At the RPBE on rescaled r2SCAN geometries level, a free-standing 0.42 nm thick (110) film of RhAl [Pm-3m] (2 atomic layers) shows a density of states at the Fermi level of 0.558 states/(eV atom). According to RPBE on rescaled r2SCAN geometries, a free-standing (111) nanofilm (thickness 0.54 nm) of RhSi [P2₁3, cubic] (asymmetric slab of 8 atomic layers, Rh-terminated top surface cut 0.81 Å above the next Si layer) has a density of states at the Fermi level of 0.833 states/(eV atom). At the DFT (PBEsol) level, site-exchange disorder in AlOs [Pm3̄m, cubic] (degree of long-range order η = 0.00, 1 for perfect order, 0 for a random alloy) (remark: run without spin, though such a defect may be magnetic; the lattice partly rebuilt itself on relaxing; a cell changed shape, which a film might not allow) shows a density of states at the Fermi level of 0.59 states/(eV atom) and a per-atom energy increase over the pristine crystal of 0.230 eV atom⁻¹. At the LDA on PBEsol geometries level, randomly placed P atoms on Al sites in Al [Fm-3m] (2.9 per 100 lattice sites) shows a density of states at the Fermi level of 0.40 states/(eV atom). According to r2SCAN meta-GGA, a free-standing (110) nanofilm (thickness 3.03 nm) of ScAl₃ [Pm3̄m, cubic] (atomic layers: 21, termination: Al on both faces) has a density of states at the Fermi level of 0.350 states/(eV atom). At the DFT (PBEsol) level, Si randomly substituted for Ta in TaC [Fm3̄m, cubic] (concentration 6% on the tantalum sublattice, 2.9 per 100 sites overall) shows a density of states at the Fermi level of 0.27 states/(eV atom). According to RPBE on rescaled r2SCAN geometries, a free-standing (0001) nanofilm (thickness 4.93 nm) of MoP [P6̄m2, hexagonal] (atomic layers: 31, termination: Mo on both faces) has a density of states at the Fermi level of 0.484 states/(eV atom). According to LDA on PBEsol geometries, randomly placed H atoms on N sites in Mo2N [I41/amd] (6.2 per 100 lattice sites, or 19% of the N sites) (remark: the perfect host distorts too; even the perfect host changes shape in PBEsol, so it may not keep this structure) has a density of states at the Fermi level of 0.53 states/(eV atom). According to r2SCAN on PBEsol geometries, amorphous Ru2Si (melt-quenched) (remark: a learned potential made the glass) has a density of states at the Fermi level of 0.72 states/(eV atom) and an energy above the Pnma crystal of 0.165 eV/atom. At the r2SCAN on PBEsol geometries level, randomly placed Zr vacancies in Al3Zr [I4/mmm] (D023 structure, 2.9 per 100 lattice sites, or 12% of the Zr sites) shows a density of states at the Fermi level of 0.26 states/(eV atom). According to LDA on PBEsol geometries, randomly placed interstitial C atoms in WSi2 [I4/mmm] (3.2 per 100 lattice sites) (remark: the interstitials may not be on their most stable site) has a density of states at the Fermi level of 0.12 states/(eV atom). According to r2SCAN on PBEsol geometries, amorphous Ru80N20 (melt-quenched) (remark: a learned potential made the glass) has a density of states at the Fermi level of 0.83 states/(eV atom).